1. PbSnCl4, sheet, +4% uniaxial strain along a shortest lattice vector, other dimensions held: PBE ⟨d<sub>NN</sub>⟩ 2.907 Å, thickness between the outermost atoms 2.883 Å, shortest Sn–neighbor distance in the first coordination shell 2.885 Å, largest Sn–ligand distance in the first coordination shell 2.926 Å
2. hafnium metal (Hf) (P6/mmm, no. 191): LDA (remark: doubtful) ⟨d<sub>NN</sub>⟩ 2.879 Å, mean first-shell distance at the Hf site 3.097 Å
3. CuAu-ordered AsGa<sub>2</sub>P, on the lattice of Al2PAs: PBEsol ⟨d<sub>NN</sub>⟩ 2.400 Å, ⟨d<sub>NN</sub>⟩ (Ga site, 4-fold coordination) 2.414 Å
4. Bi2SbSe3 (P3m1), on the lattice of Bi2SbTe3: PBE+D3(BJ) ⟨d<sub>NN</sub>⟩ 2.956 Å, mean first-shell distance at the Se site 3.057 Å
5. 10H-zinc monosulfide (P6<sub>3</sub>mc, no. 186), -3% uniaxial strain along [1-100], other dimensions held: PBEsol ⟨d<sub>NN</sub>⟩ 2.291 Å, shortest S–neighbor distance in the first coordination shell 2.290 Å, largest S–ligand distance in the first coordination shell 2.304 Å
6. SnBr4 (P21/c), +0.75% shear strain between [010] and [001]: r²SCAN+D3(BJ) ⟨d<sub>NN</sub>⟩ 2.455 Å, shortest Sn–neighbor distance in the first coordination shell 2.452 Å, largest Sn–ligand distance in the first coordination shell 2.458 Å
7. tin(IV) oxide (SnO<sub>2</sub>) (P4<sub>2</sub>/nmc, no. 137): PBE (remark: doubtful) ⟨d<sub>NN</sub>⟩ 2.050 Å, ⟨d<sub>NN</sub>⟩ (Sn site, 4-fold coordination) 2.050 Å
8. AsBi<sub>3</sub>GaIn<sub>3</sub> (Pmm2, no. 25), on the lattice of In3GaAsSb3: PBEsol ⟨d<sub>NN</sub>⟩ 2.701 Å, ⟨d<sub>NN</sub>⟩ (Bi site, 4-fold coordination) 2.792 Å
9. AlN<sub>4</sub>Sc<sub>2</sub>Y (Cm, no. 8), +2% biaxial strain in the (001) plane, other dimensions held: PBEsol ⟨d<sub>NN</sub>⟩ 2.186 Å, shortest Sc–neighbor distance in the first coordination shell 2.170 Å, largest Sc–ligand distance in the first coordination shell 2.431 Å
10. AgBiOTe (P4/nmm), +2.25% shear strain between [100] and [001]: PBEsol ⟨d<sub>NN</sub>⟩ 2.599 Å, shortest O–neighbor distance in the first coordination shell 2.355 Å, largest O–ligand distance in the first coordination shell 2.372 Å
11. IrMn (P4/mmm), +3% uniaxial strain along [110], other dimensions held: LDA ⟨d<sub>NN</sub>⟩ 2.571 Å, shortest Mn–neighbor distance in the first coordination shell 2.571 Å, largest Mn–ligand distance in the first coordination shell 2.646 Å
12. Br<sub>8</sub>Cd<sub>3</sub>Sn (P-6m2, no. 187), on the lattice of SnGe3Br8: rev-vdW-DF2 ⟨d<sub>NN</sub>⟩ 2.884 Å, ⟨d<sub>NN</sub>⟩ (Cd site, 6-fold coordination) 2.849 Å
13. AlGaN<sub>2</sub> (R3m, no. 160), +1.5% uniaxial strain along [11-20], other dimensions held: PBEsol ⟨d<sub>NN</sub>⟩ 1.910 Å, shortest Ga–neighbor distance in the first coordination shell 1.941 Å, largest Ga–ligand distance in the first coordination shell 1.962 Å
14. Ba2Sr2Sn3Si5 (Cm), -3% biaxial strain in the (001) plane, other dimensions held: r²SCAN ⟨d<sub>NN</sub>⟩ 2.732 Å, shortest Ba–neighbor distance in the first coordination shell 3.121 Å, largest Ba–ligand distance in the first coordination shell 3.380 Å
15. GaInSe<sub>2</sub>, isolated sheet, +4.8% biaxial strain in its plane: PBEsol ⟨d<sub>NN</sub>⟩ 2.596 Å, thickness between the outermost atoms 4.911 Å, shortest Ga–neighbor distance in the first coordination shell 2.559 Å, largest Ga–ligand distance in the first coordination shell 2.615 Å
16. monoclinic Cr<sub>3</sub>Se<sub>4</sub>, +2% uniaxial strain along [010], other dimensions held: PBE ⟨d<sub>NN</sub>⟩ 2.560 Å, shortest Se–neighbor distance in the first coordination shell 2.521 Å, largest Se–ligand distance in the first coordination shell 2.676 Å